{"compound": "C₃NH₅Br", "system": "iodine substitutional on bromine (I_{Br}) in a sheet, 16.7% I", "method": "r2SCAN", "remark": "doubtful", "CBM depth below vacuum [eV]": 2.90}